| compound | space group | case | theory | remark | result |
|---|---|---|---|---|---|
| La2AgIn3 | Cm | - | r²SCAN | - | mean Bader charge on lanthanum atoms 1.37 e; mean Bader charge on silver atoms -0.82 e; mean Bader charge on indium atoms -0.64 e |
| Tl2UPuS4 | P2/m | - | r²SCAN+rVV10 | - | minimum U–S interatomic distance 2.79 Å; minimum Pu–S interatomic distance 2.80 Å; minimum Tl–S interatomic distance 3.23 Å |
| Mn$_{2}$CoO$_{6}$ | P$\bar{3}$1m | - | r²SCAN + SOC | - | orbital contribution to the Co magnetic moment with spins oriented along the c axis 0.016 Bohr magnetons; orbital contribution to the Mn magnetic moment with spins oriented along the c axis -0.016 Bohr magnetons; Co orbital moment for magnetization along [1 $\bar{1}$ 0] 0.054 Bohr magnetons; Mn orbital moment for magnetization along [1 $\bar{1}$ 0] -0.014 Bohr magnetons |
| Pt2TiSi | Cmcm | - | r²SCAN | - | ħω_p 3.30 eV; rms band velocity at the Fermi level 3.55 ×10⁵ m/s; interconnect figure of merit ρλ 17.4 ×10⁻¹⁶ Ω m²; minimum plasma frequency 2.49 eV; ħω_p (max) 3.98 eV; ρ × λ (best axis) 11.8 ×10⁻¹⁶ Ω m² |
| sodalite-type Mg$_{4}$P$_{6}$N$_{12}$S | - | - | r²SCAN | - | mean Bader basin volume V$_{Bader}$ of Mg 5.6 Å³; mean Bader basin volume V$_{Bader}$ of P 3.4 Å³; mean Bader basin volume V$_{Bader}$ of N 16.7 Å³; mean Bader basin volume V$_{Bader}$ of S 41.0 Å³ |
| OsTmB$_{2}$ | Pnma | - | r²SCAN | - | shear modulus of elasticity 142 GPa; elastic modulus 351 GPa; Poisson's ratio ν 0.24; ρ$_{calc}$ 13.1 g cm⁻³; hydrostatic bulk modulus 226 GPa; universal elastic anisotropy index 0.26 |
| TiNp$_{2}$Na$_{3}$S$_{6}$ | C2/m | - | HSE | - | calculated E$_{gap}$ 0.93 eV |
| Ga$_{2}$Ba$_{2}$SiO$_{7}$ | P2$_{1}$ | - | r²SCAN shifted to the HSE06 gap | - | RI (long-wavelength limit) 1.73; high-frequency dielectric constant 2.98; RI at 589 nm 1.75; long-wavelength refractive-index anisotropy 0.018; optical anisotropy Δn (589 nm) 0.019; Abbe number (ν$_{d}$) 52 |
| Ag$_{4}$Zr | I4/m | - | r²SCAN | - | interband contribution to ε$_{2}$ at 3 eV 11; interband contribution to ε$_{2}$ at 5 eV 7.5 |
| Cu$_{2}$BaTe$_{2}$Se$_{6}$ | P$\bar{1}$ | - | r²SCAN + SOC | - | spin splitting of the valence band 0.00 meV; spin-splitting parameter α of the valence band 0.00 eV Å; SOC-induced conduction-band spin splitting 0.00 meV; conduction-band spin-splitting coefficient α 0.00 eV Å |
| VHTeSe | R3m | - | HSE | - | calculated smallest direct band-gap energy E$_{g}$,dir 1.79 eV; calculated E$_{gap}$ with SO coupling 1.12 eV; calculated direct gap E$_{g}$,dir with spin-orbit coupling included 1.67 eV |
| InZnPtRh | Pmmm | - | r²SCAN | - | absorption cross section per particle volume (C$_{abs}$/V) for a small sphere immersed in water, 400 to 700 nm 19 μm²/μm³; absorption cross section per particle volume (C$_{abs}$/V) for a small sphere immersed in water, 700 to 1350 nm 5.9 μm²/μm³ |
| IrTa$_{7}$ | Pm$\bar{3}$ | - | r²SCAN | - | interband contribution to ε$_{2}$ at 3 eV 19; interband contribution to ε$_{2}$ at 5 eV 9.2 |
| SnGaZn$_{2}$Sr | I4mm | - | r²SCAN | - | L* value 78; CIELAB a* (+ red, − green) -2; yellowness (b*) -2; C*$_{ab}$ 2 |
| cesium hexafluoroaluminate (Cs$_{3}$AlF$_{6}$) | R$\bar{3}$ | - | r²SCAN | - | enthalpy of formation -3.41 eV/atom |
| CoAc$_{3}$O$_{6}$ | Cmc2$_{1}$ | - | r²SCAN+U | - | magnetization 0.27 T |
| Dy3NiGaSe7 | P63 | - | r²SCAN | - | bulk modulus B 58 GPa |
| Mo$_{2}$CaSrO$_{8}$ | I$\bar{4}$m2 | - | r²SCAN | - | electron mass m* in the basal (ab) plane 1.4 m_0; conduction-band effective mass along c 1.2 m_0 |
| ordered ScMg$_{0.2}$Zn$_{0.8}$ | P4/mmm | - | r²SCAN | metallic, and in good metals electrons carry most of the heat | B/G 1.83; longitudinal sound velocity 5.32 km s⁻¹; sound velocity v$_{T}$ (shear mode) 2.99 km s⁻¹; mean sound speed 3.33 km s⁻¹; Debye temperature 369 K; κ$_{ph}$,min 0.87 W m⁻¹ K⁻¹ |
| BiAuCa$_{2}$ | P4/mmm | - | r²SCAN+rVV10 | - | interband contribution to ε$_{2}$ at 0.5 eV 31; interband contribution to ε$_{2}$ at 0.75 eV 14; interband contribution to ε$_{2}$ at 1 eV 6.4; interband contribution to ε$_{2}$ at 1.25 eV 4.3; interband contribution to ε$_{2}$ at 1.5 eV 5.0; interband contribution to ε$_{2}$ at 2 eV 12 |
| Y3Ir2Sn4 | C2/m | - | r²SCAN | - | N(E$_{F}$) with SOC 0.40 per eV per atom |
| Ir$_{3}$Rh$_{4}$Fe$_{2}$ | C2/m | 193Ir Mössbauer effect | r²SCAN | - | mean IS (vs. metallic Ir) 0.63 mm/s |
| GaCo | C2/m | - | r²SCAN | - | shear modulus of elasticity 71.2 GPa; elastic modulus 185 GPa; Poisson's ratio ν 0.30; ρ$_{calc}$ 8.94 g cm⁻³; hydrostatic bulk modulus 154 GPa; universal elastic anisotropy index 1.4 |
| PuBaNa$_{2}$Cl$_{8}$ | P2/m | - | r²SCAN+rVV10 shifted to the HSE06 gap | - | RI (long-wavelength limit) 1.86; high-frequency dielectric constant 3.47; RI at 589 nm 2.03; long-wavelength refractive-index anisotropy 0.028; optical anisotropy Δn (589 nm) 0.083; energy at which direct absorption first reaches 1 per micrometre 2.11 eV |